compound; symmetry; system; theory; remark; result
monoclinic zirconia; P21/c; Hf–Mg complex (Hf_Zr–Mg_Zr), charge -1, spin 1/2, about C1 symmetry, nucleus: Zr with 7 O at 2.03 to 2.25 Å, 2.2 Å from the atom with the most spin; r2SCAN on HSE06 geometries; "this charge is never the stable one; the isotropic part is numerically unsure by about 3 MHz; the isotropic part lacks core polarization; in a test radical the isotropic part was over 25% off the all-electron value"; ⁹¹Zr isotropic hyperfine coupling constant 10.8 MHz
wurtzite cadmium selenide; -; interstitial Li atom (Li_i), with the pure elements as reservoirs; r2SCAN+rVV10 with HSE06 band edges; "a lower state may be missing; not checked against measurements"; "formation energy with the Fermi level at midgap -1.54 eV; ground-state defect charge for EF − EV = Eg/2 1 e"
AlH3(N(CH3)3) adsorbed on Ir(111) precovered with 2.5 Me-amd per nm²; -; 1.61 nm² cell, Me-amd: N,N'-dimethylacetamidinate; RPBE//rev-vdW-DF2; "the same calculation in rev-vdW-DF2 missed its lab check on clean surfaces; it may split as it lands; the clean surface's cell may differ in width"; adsorption energy penalty vs. the clean surface (positive = weaker binding) 1.78 eV
amorphous mixed oxide of indium, gallium and zinc in the atomic proportions 5:1:3; -; "O atom (bonded to 2 In and 1 Zn; 3.85 Å from the defect) at an O vacancy holding one H (charge -1; as H on metal; the missing O was bonded to 4 In; nearest metals In at 1.8 Å, In at 1.9 Å, In at 2.1 Å, In at 2.8 Å and Ga at 3.7 Å)"; r2SCAN; "such values missed their lab check; a learned potential made the glass; it may ionize in a larger cell; metals trap two of the electrons, and in HSE06 such forms are almost never as stable as charge +1"; "¹⁷O NMR quadrupolar coupling parameter C_Q 3.01 MHz; EFG asymmetry parameter η 0.56"
fragmentation of surface-bound SiH3CH3 into surface-bound CH3 and SiH3 on CoSi(100) with Co/Si termination and a pre-existing Si adlayer of 13.7 atoms nm⁻²; -; 1.17 nm² cell; rev-vdW-DF2; not checked against measurements; reaction energy relative to isolated adsorbed species, without coadsorbate interactions -1.10 eV
wurtzite gallium nitride; -; Na atom occupying a Ga lattice site (Na_Ga), charge 0, Cs but nearly C3v symmetry, local vibrational mode: the 4th highest of 4, mostly of atoms other than the defect's Na, in a phonon gap; r2SCAN; -; "fraction of the mode's kinetic energy on one N atom 2.22 Å from the defect Na atom 0.45; fraction of the mode's kinetic energy on one N atom 2.21 Å from the defect Na atom 0.29; mode kinetic energy fraction on the defect Na 0.04; fraction of the mode's kinetic energy on one N atom 2.19 Å from the defect Na atom 0.03"
hydroxylated bixbyite In2O3(111) with 3.4 bridging OH/nm²; -; "reaction O-InMe2* + O → O-InOMe* + Me (ligand's substitution by a radical; following O-H* + InMe3 → O-InMe2* + CH4; the grafted In is bonded to one O and one OH of the surface), 1.78 nm² cell"; RPBE//r2SCAN+rVV10; "not checked against measurements; no saddle was found"; overall barrier height, largest energy difference between any state and a later, higher one, counting desorption 0.00 eV
amorphous mixed oxide of indium, gallium and zinc in the atomic proportions 3:1:1; -; "In atom (neighbours O at 2.07, 2.14, 2.15, 2.19 and 2.34 Å; nearest metal In at 3.29 Å; 2.66 Å from the defect) at an O vacancy (charge +2; the missing O was bonded to 4 In; nearest metals In at 2.2 Å, In at 2.6 Å, In at 2.7 Å, In at 3.1 Å and In at 3.6 Å)"; r2SCAN; "not checked against measurements; a learned potential made the glass; without the cell's charged background, about 0.2 eV higher per unit of positive charge; with the core hole its sign may differ"; "initial-state In 1s core-level binding energy shift relative to the In average in the defect-free film 0.51 eV; initial-state In 1s core-level binding energy shift relative to the same atom in the defect-free structure 0.57 eV"
hafnium oxide; Pca21; N–Ta complex (N_O–Ta_Hf), in its lowest form at each charge; DD-r2SCAN; not checked against measurements; "trace of the relaxation volume tensor for q = -1, EF at the VBM 1.9 Å^3; relaxation volume in charge state -1 with the Fermi level at the conduction band minimum 0.1 Å^3"
lone Mo adatom on Cu(111) with Mo substituting for one in four surface-layer atoms; -; -; PBEsol; "the same calculation in r2SCAN+rVV10 missed its lab check on metal adatoms; functionals disagree on its spin; the added element's arrangement is assumed"; energy of adsorption from the free atom (negative for stable adsorption) -5.062 eV
AlFI2(a) → AlFI(a) + I(a) on the Al-terminated (100) face of NiAl; -; -; rev-vdW-DF2; "this method missed its lab check; no saddle, as the path falls straight to the products; the top lies below the separated reactants or products"; "ΔE_max of the proposed path vs. adsorbed reactant -0.05 eV; apparent barrier along the proposed path, referenced to the gas-phase reactant -3.05 eV"
gallium zinc oxide (amorphous, 5 Ga per 1 Zn); -; "Zn atom (bonded to 5 O; 3.79 Å from the defect) at an O vacancy holding one H (charge -1; as H on metal; the missing O was bonded to 3 Ga; nearest metals Ga at 1.6 Å, Ga at 1.7 Å, Ga at 2.1 Å, Ga at 3.2 Å and Ga at 3.6 Å)"; LAK on r2SCAN geometries; "such values missed their lab check; a learned potential made the glass; metals trap two of the electrons"; electric quadrupole interaction constant C_Q(⁶⁷Zn) -10.1 MHz